Calculated properties

| Crystal | Space group | System | Theory | Remark | Result |
|---|---|---|---|---|---|
| Ba-doped antipolar orthorhombic Pbca HfO<sub>2</sub> with 3.12% Ba on the cation sites and 1.56% charge-compensating O vacancies on the O sites | - | film constrained in plane to the (111) net of the polar phase, biaxially strained by +2%, own lowest-energy orientation, alloy modeled by one Hf<sub>31</sub>BaO<sub>63</sub> SQS | r²SCAN+rVV10 | not checked against measurements | film energy relative to the polar orthorhombic phase (Pca2_1) film -7.7 meV per formula unit |
| bare Rh(111) | - | surface Rh atom (bonded to 9 Rh, and to Ti of the adsorbate; 0.1 Å above the adsorbate-free surface's top heavy atom) beside the adsorbed product of the step TiCl4 → TiCl3* + Cl*, coverage 1.01 per nm² | r²SCAN ΔSCF on r²SCAN+rVV10 geometries | its lab check passed, but had no case like this; the product may have lower forms | Rh 3d5/2 core-level binding energy relative to E<sub>F</sub> (calibrated against one experimental peak) 307.12 eV; Rh 3d5/2 relative binding energy (substrate line set to zero) -0.10 eV; initial-state contribution to the Rh 3d5/2 core-level shift relative to the substrate peak -0.45 eV; final-state contribution to the Rh 3d5/2 core-level shift relative to the substrate peak 0.35 eV |
| chlorinated m-HfO<sub>2</sub>(-111), terminal Cl 2.3 nm⁻², bridging Cl 6.9 nm⁻² | - | etch step *HfCl2 + *O + HF(g) + H2O(g) → *HfCl2-F + *O-H + H2O(g) (HF splitting its H-F bond over HfCl2 and O, with H2O as the proton's relay), at a site where one Hf atom starts bonded to O at 1.98, O at 2.03, O at 2.06, O at 2.17, O at 2.31, Cl at 2.42, Cl at 2.73 Å, 1.31 nm² cell | transition-state theory on RPBE//r²SCAN+rVV10 | not checked against measurements; a barrierless path may exist; a higher saddle may lie on the way; includes the strain of a crowded layer; the products lie above the transition state | log10 k (k in s⁻¹) at 25 °C, starting from the adsorbed state -24.1 |
| zinc-blende boron monoarsenide | - | silicon interstitial (Si<sub>i</sub>), +2 charge state, excluding phonon scattering by free carriers | r²SCAN + T-matrix and Boltzmann transport | this method missed its lab check on dopants that give free carriers | threshold defect concentration (10% decrease in lattice thermal conductivity κ<sub>lat</sub>, 300 K) 2.9e+17 cm^-3; threshold defect concentration (50% decrease in lattice thermal conductivity κ<sub>lat</sub>, 300 K) 3.1e+18 cm^-3 |
| amorphous form of InGaZnO<sub>4</sub> | - | Ga atom (bonded to 4 O; 3.02 Å from the defect) at interstitial H (charge +1; as a hydroxyl; nearest metals In at 2.6 Å, Ga at 2.7 Å, Zn at 2.7 Å, Zn at 2.8 Å and Ga at 3.0 Å) | r²SCAN | not checked against measurements; a learned potential made the glass; without the cell's charged background, about 0.2 eV higher per unit of positive charge; with the core hole its sign may differ | initial-state Ga 1s binding energy relative to the average for gallium in the defect-free film 0.00 eV; Ga 1s binding energy shift without final-state effects, relative to the same atom in the absence of the defect -0.04 eV |
| amorphous In-Ga-Zn-O (In:Ga:Zn = 2:2:1) | - | Ga atom (neighbours O at 1.83, 1.89, 1.95 and 2.01 Å; H at 1.82 Å; nearest metal In at 3.03 Å; 1.82 Å from the defect) at interstitial H (charge -1; as H on metal; nearest metals Ga at 1.8 Å, In at 1.9 Å, Ga at 2.8 Å, In at 3.1 Å and In at 3.3 Å) | HSE06 ΔSCF on r²SCAN geometries | not checked against measurements; a learned potential made the glass; usually not the lowest form at this charge; without the cell's charged background, about 0.2 eV higher per unit of positive charge | Ga 2p core-level binding energy shift relative to the Ga average in the defect-free film -0.28 eV |
| Cu | Fm-3m | free-standing 1.39 nm thick (110) film, 11 atomic layers | r²SCAN | - | relaxed d_1,2 (top layer = 1) 1.141 Å; relaxed d_2,3 (top layer = 1) 1.311 Å; relaxed d_3,4 (top layer = 1) 1.256 Å |
| intermetallic Hf<sub>5</sub>GaSn<sub>3</sub> | P6<sub>3</sub>/mcm | structure optimized with r2SCAN | HSE06 + Boltzmann transport with a constant mean free path | the same calculation in r2SCAN missed its lab check; so anisotropic that a polycrystal's value can lie far from the mean | apparent Hall density at T = 295 K based on the magnitude of the average R<sub>H</sub> 2.25 ×10²² cm⁻³; Hall mobility per nm of mean free path at 295 K 1.34 cm² V⁻¹ s⁻¹ |
| gas-phase reaction SiF3(NEt2) → SiF3(NHEt) + C2H4 | - | - | transition-state theory on r²SCAN-D4//PBE0-D3(BJ) | not checked against measurements | common logarithm of the unimolecular rate coefficient in the high-pressure limit (s⁻¹), 200 °C -18.2; common logarithm of the unimolecular rate coefficient in the high-pressure limit (s⁻¹), 300 °C -12.7; common logarithm of the unimolecular rate coefficient in the high-pressure limit (s⁻¹), 400 °C -8.7 |
| gas-phase reaction NH3 + Si(CH3)(OSiH3)3 → CH4 + Si(NH2)(OSiH3)3 | - | second reactant: a molecular model of a methyl; surface modeled: a low-k organosilicate | r²SCAN-D4//ωB97X-D3(BJ) | not checked against measurements | enthalpy of activation at 298 K (singlet pathway, from separated reactants) 190.4 kJ mol⁻¹ |
| initially bare Al(110), after adsorbing 8.9 S per nm² | - | reaction S(g) → S(surface), 0.90 nm² cell | RPBE//r²SCAN+rVV10 | r2SCAN+rVV10 missed its lab check; a rebuilt layer, which a real surface needn't reach | average reaction energy from zero to this coverage -4.48 eV |
| W (110), bare | - | reaction Hf(NMe2)4 → C8H23HfN4* + H* (by C-H scission; Hf(NMe2)4 = tetrakis(dimethylamido)hafnium) at a full inhibitor layer of hexanethiol (bound by HexSH → C6H13S* + ½ H2; 6.1 per nm²), surface cell area 1.48 nm², p = 10 Pa | transition-state theory on r²SCAN+rVV10 | not checked against measurements; from a constrained structure, not a true saddle; the final products' energy is unknown; the inhibitors move aside, over an unknown barrier; with estimated vibrations | log10 of the site-normalised net rate (s⁻¹) at 150 °C, parallel reactions not considered -121.4; log10 of the site-normalised net rate (s⁻¹) at 250 °C, parallel reactions not considered -99.5; log10 of the site-normalised net rate (s⁻¹) at 350 °C, parallel reactions not considered -84.6 |